| formula | space group | system | method | remark | result |
|---|---|---|---|---|---|
| LiNbO3 | R3c | LiNbO3-type structure, in hydrostatic tension | r²SCAN | not checked against measurements; in r2SCAN an instability sets in before the peak | σ_ideal in hydrostatic tension (true stress, first peak) 9.43 GPa; mean linear engineering strain corresponding to the ideal strength 6 %; ideal strength normalized by the triaxial modulus 3B 0.026 |
| Al (aluminum) | #225 | hydrostatic tensile loading | r²SCAN | not checked against measurements | σ_ideal in hydrostatic tension (true stress, first peak) 13.6 GPa; mean linear engineering strain corresponding to the ideal strength 12 %; ideal strength normalized by the triaxial modulus 3B 0.049 |
| Ta (tantalum) | #229 | hydrostatic tensile loading | PBEsol | not checked against measurements; in r2SCAN an instability sets in before the peak | σ_ideal in hydrostatic tension (true stress, first peak) 38.5 GPa; mean linear engineering strain corresponding to the ideal strength 18 % |
| C (carbon) | #227 | hydrostatic tensile loading | r²SCAN | not checked against measurements | σ_ideal in hydrostatic tension (true stress, first peak) 84.1 GPa; mean linear engineering strain corresponding to the ideal strength 18 %; ideal strength normalized by the triaxial modulus 3B 0.062 |
| Al2O3 (aluminum oxide) | #167 | corundum structure, under hydrostatic tension | PBEsol | not checked against measurements; in r2SCAN an instability sets in before the peak | σ_ideal in hydrostatic tension (true stress, first peak) 39.7 GPa; mean linear engineering strain corresponding to the ideal strength 12 % |